## (010)-oriented TiRb2Br4I2 surface (C2/m), 15.0 Å film
MS0 results
remark: doubtful: it includes the strain energy of another functional's geometry
surface energy γ: 0.08 J m-2

## CaMgAu2 (R-3m), (11-20) surface, 4.7 Å film
mBEEF results
remark: doubtful: it includes the strain energy of another functional's geometry
surface energy γ: 0.80 J m-2

## (100)-oriented VTi2Ge2 surface (P4/mbm), 13.1 Å film
r²SCAN+D3(BJ)-ATM results
remark: doubtful: it includes the strain energy of another functional's geometry
surface energy γ: 2.45 J m-2

## (110)-oriented AgScLa2 surface (P4mm), 20.1 Å film
WC results
remark: doubtful: it includes the strain energy of another functional's geometry
surface energy γ: 1.03 J m-2

## NbIr8 (I4/mmm), (100) surface, 8.2 Å film
PBEsol results
surface energy γ: 3.40 J m-2

## (010)-oriented PdPtTeSe3 surface (Pc), 12.0 Å film
rev-vdW-DF2 results
remark: doubtful: it includes the strain energy of another functional's geometry
surface energy γ: 0.77 J m-2

## (101)-oriented Pd3Sc2Y surface (P4/mmm), 9.4 Å film
r²SCAN+SOC results
remark: doubtful: it includes the strain energy of another functional's geometry
surface energy γ: 1.52 J m-2

## (0001)-oriented AcAt3 surface (P6_3/m), 4.9 Å film
SCAN+rVV10 results
remark: doubtful: it includes the strain energy of another functional's geometry
surface energy γ: 0.19 J m-2

## (001)-oriented Zn3MgO4 surface (C2/m), 11.1 Å film
r2SCAN results
surface energy γ: 0.79 J m-2

## (001)-oriented GeSiO4 surface (P2_1/c), 7.0 Å film
SevenNet-l3i5+D3(BJ) (machine-learned potential) results
surface energy γ: 1.91 J m-2

## GdPtSi (I41md), (110) surface, 5.8 Å film
r2SCAN results
remark: doubtful: it includes the strain energy of another functional's geometry
surface energy γ: 1.41 J m-2

## Ca6Mg2O (Fm-3m), (111) surface, 5.8 Å film
HSE06 results
remark: doubtful: it includes the strain energy of another functional's geometry
surface energy γ: 0.60 J m-2

## LiBaGaP2 (C2/m), (100) surface, 21.6 Å film
r2SCAN results
surface energy γ: 0.96 J m-2

## BeZn3Te4 (I-42m), (100) surface, 11.9 Å film
HISS results
remark: doubtful: it includes the strain energy of another functional's geometry
surface energy γ: 0.92 J m-2

## (11-20)-oriented Hf4C3 surface (R-3m), 4.9 Å film
r²SCAN+SOC results
remark: doubtful: it includes the strain energy of another functional's geometry
surface energy γ: 3.24 J m-2

## (001)-oriented Li2O surface (P4_2/mnm), 12.2 Å film
LDA results
remark: doubtful: it includes the strain energy of another functional's geometry
surface energy γ: 1.34 J m-2

## (100)-oriented RbO2F2 surface (C2/m), 6.7 Å film
HSEsol results
remark: doubtful: it includes the strain energy of another functional's geometry
surface energy γ: -0.02 J m-2

## (11-20)-oriented GaTi2N surface (R3m), 4.4 Å film
LDA results
remark: doubtful: it includes the strain energy of another functional's geometry
surface energy γ: 2.44 J m-2

## (110)-oriented TbPo surface (Fm-3m), 9.0 Å film
PBEsol results
surface energy γ: 0.69 J m-2

## (100)-oriented Al5Ni2TaTi2 surface (P4/mbm), 12.9 Å film
PET-OMat-S (machine-learned potential) results
surface energy γ: 1.58 J m-2

## (11-20)-oriented Bi2AlGa surface (R3m), 9.0 Å film
PET-MAD-S 1.6 (machine-learned potential) results
surface energy γ: 0.46 J m-2

## Nb5WMo4 (P4/mmm), (101) surface, 9.4 Å film
PET-OMAD-S (machine-learned potential) results
surface energy γ: 3.16 J m-2

## (110)-oriented GeO2 surface (C2/m), 11.3 Å film
rigid-ion Morse (force field) results
surface energy γ: 2.25 J m-2

## (100)-oriented Zn4Mg5 surface (I4/mmm), 4.4 Å film
HSE06 results
remark: doubtful: it includes the strain energy of another functional's geometry
surface energy γ: 0.77 J m-2